First-principles data

At the ωB97M-V/SMD//B3LYP-D4 with no outer waters level, aqueous [Co(H3SiO4)(OH)(H2O)4]⁺ (octahedral, singlet, ligand bound by 1 O, protonated at O ×3; ligand, in any protonation state: silicate) shows an IAO-derived charge on the cobalt atom of 1.48 e, an IAO charge on the H3SiO4 ligand of -0.65 e, an average H2O ligand charge (IAO) of 0.17 e, a sum of IAO atomic charges over the OH ligand of -0.51 e and an intrinsic atomic orbital (IAO) charge of the most positive hydrogen of 0.444 e.